*Mo(NH3)Br4 → *MoBr4 + *NH3 on β-Mo2N(001) (Mo/N-terminated) by harmonic transition-state theory on r2SCAN+rVV10//rev-vdW-DF2 (remark: the same calculation in rev-vdW-DF2 missed its lab check on barriers; may include the slab's own magnetism; no saddle was found on the path) → base-10 logarithm of the forward reaction rate constant in s⁻¹ at 200 °C 4.0, base-10 logarithm of the forward reaction rate constant in s⁻¹ at 300 °C 6.3, base-10 logarithm of the forward reaction rate constant in s⁻¹ at 400 °C 8.0
reaction Mo(PhEt)* → Mo* + PhEt* on Mo(111), PhEt: ethylbenzene by harmonic transition-state theory on r2SCAN+rVV10//rev-vdW-DF2 (remark: the same calculation in rev-vdW-DF2 missed its lab check on barriers; no saddle, as the path falls straight to the products) → base-10 logarithm of the forward reaction rate constant in s⁻¹ at 200 °C 5.8, base-10 logarithm of the forward reaction rate constant in s⁻¹ at 300 °C 6.8, base-10 logarithm of the forward reaction rate constant in s⁻¹ at 400 °C 7.5, log10(k_rev/s⁻¹) at 300 °C, per site at unit coverages 11.0
reaction Rh(acac)(cod)* → Rh(cyclo[CH2CH2CHCHCH2CHCHCH])(acac)* + H* on Rh(111) precovered with 5.1 H per nm², 1.57 nm² cell, acac: acetylacetonate, cod: 1,5-cyclooctadiene by harmonic transition-state theory on RPBE//rev-vdW-DF2 (remark: may be too fast, as any rise to the separated fragments isn't counted; the reactant is unbound in this method, so this means little) → base-10 logarithm of the forward reaction rate constant in s⁻¹ at 200 °C 1.8, base-10 logarithm of the forward reaction rate constant in s⁻¹ at 300 °C 3.7, base-10 logarithm of the forward reaction rate constant in s⁻¹ at 400 °C 5.1
cyclo[C(CH2CH3)(SiI3)CHCHCHCH](ads) → cyclo[C(CH2CH3)(SiI2)CHCHCHCH](ads) + I(ads) on the mixed Ru/Si-terminated (110) surface of CsCl-structured RuSi by harmonic transition-state theory on r2SCAN+rVV10//rev-vdW-DF2 (remark: the same calculation in rev-vdW-DF2 missed its lab check on barriers) → base-10 logarithm of the forward reaction rate constant in s⁻¹ at 200 °C 7.6, base-10 logarithm of the forward reaction rate constant in s⁻¹ at 300 °C 8.5, base-10 logarithm of the forward reaction rate constant in s⁻¹ at 400 °C 9.1, log10(k_rev/s⁻¹) at 300 °C, per site at unit coverages -10.7, log10 of the reactive sticking coefficient at 300 °C 0.0
CCCCC* → CCC* + C2* on Ir(111) by harmonic transition-state theory on r2SCAN+rVV10//rev-vdW-DF2 (remark: the same calculation in rev-vdW-DF2 missed its lab check on barriers) → base-10 logarithm of the forward reaction rate constant in s⁻¹ at 200 °C -3.5, base-10 logarithm of the forward reaction rate constant in s⁻¹ at 300 °C -0.7, base-10 logarithm of the forward reaction rate constant in s⁻¹ at 400 °C 1.3, log10(k_rev/s⁻¹) at 300 °C, per site at unit coverages 0.4
CH2CNHC(a) → CH2CNC(a) + H(a) on CoSi(100)-Co/Si by harmonic transition-state theory on r2SCAN+rVV10//rev-vdW-DF2 (remark: the same calculation in rev-vdW-DF2 missed its lab check on barriers; the slab's lower magnetic state isn't used) → base-10 logarithm of the forward reaction rate constant in s⁻¹ at 200 °C -1.5, base-10 logarithm of the forward reaction rate constant in s⁻¹ at 300 °C 1.0, base-10 logarithm of the forward reaction rate constant in s⁻¹ at 400 °C 2.8, log10(k_rev/s⁻¹) at 300 °C, per site at unit coverages -2.1
reaction Al(Me-amd)(CH3)2* → Al(CH3)2* + Me-amd* on Ru(0001), Me-amd: N,N'-dimethylacetamidinate by harmonic transition-state theory on rev-vdW-DF2 (remark: this method missed its lab check on barriers; a bond is so stretched that an adsorbate may be little more than its pieces) → base-10 logarithm of the forward reaction rate constant in s⁻¹ at 200 °C 9.2, base-10 logarithm of the forward reaction rate constant in s⁻¹ at 300 °C 10.0, base-10 logarithm of the forward reaction rate constant in s⁻¹ at 400 °C 10.6
CH3C(CH)OH(a) → CH3C(CH)O(a) + H(a) on NiSi(111)-Ni/Si by harmonic transition-state theory on r2SCAN+rVV10//rev-vdW-DF2 (remark: the same calculation in rev-vdW-DF2 missed its lab check on barriers) → base-10 logarithm of the forward reaction rate constant in s⁻¹ at 200 °C 7.6, base-10 logarithm of the forward reaction rate constant in s⁻¹ at 300 °C 8.5, base-10 logarithm of the forward reaction rate constant in s⁻¹ at 400 °C 9.1, log10(k_rev/s⁻¹) at 300 °C, per site at unit coverages -4.6
CH2CHCH2(a) → CH2CHCH(a) + H(a) on NiAl(110)-Al/Ni by harmonic transition-state theory on RPBE//rev-vdW-DF2 → base-10 logarithm of the forward reaction rate constant in s⁻¹ at 200 °C 2.3, base-10 logarithm of the forward reaction rate constant in s⁻¹ at 300 °C 4.1, base-10 logarithm of the forward reaction rate constant in s⁻¹ at 400 °C 5.3, log10(k_rev/s⁻¹) at 300 °C, per site at unit coverages 7.2
reaction Cu(hfac)* + O* → Cu(CF3C(O)CC(CF3)O)* + OH* on Cu(111), hfac: hexafluoroacetylacetonate by harmonic transition-state theory on r2SCAN+rVV10//rev-vdW-DF2 (remark: the same calculation in rev-vdW-DF2 missed its lab check on barriers) → log10 of the forward reaction rate per site in s⁻¹ at unit coverages and 200 °C -2.5, log10 of the forward reaction rate per site in s⁻¹ at unit coverages and 300 °C 0.2, log10 of the forward reaction rate per site in s⁻¹ at unit coverages and 400 °C 2.0, log10(k_rev/s⁻¹) at 300 °C, per site at unit coverages -0.1
surface reaction CH3CH(C)NCHC* + O* ⟶ CH3C(C)NCHC* + OH* on the Ni(111) slab by harmonic transition-state theory on rev-vdW-DF2 (remark: this method missed its lab check on barriers) → log10 of the forward reaction rate per site in s⁻¹ at unit coverages and 200 °C 5.1, log10 of the forward reaction rate per site in s⁻¹ at unit coverages and 300 °C 6.5, log10 of the forward reaction rate per site in s⁻¹ at unit coverages and 400 °C 7.5, log10(k_rev/s⁻¹) at 300 °C, per site at unit coverages 2.8
the reaction CH2CCH* → CH2C* + CH* on N/Ti-terminated TiN(100) by harmonic transition-state theory on optB88-vdW//rev-vdW-DF2 (remark: the same calculation in rev-vdW-DF2 missed its lab check on barriers) → base-10 logarithm of the forward reaction rate constant in s⁻¹ at 200 °C -10.7, base-10 logarithm of the forward reaction rate constant in s⁻¹ at 300 °C -6.8, base-10 logarithm of the forward reaction rate constant in s⁻¹ at 400 °C -4.1, log10(k_rev/s⁻¹) at 300 °C, per site at unit coverages 9.1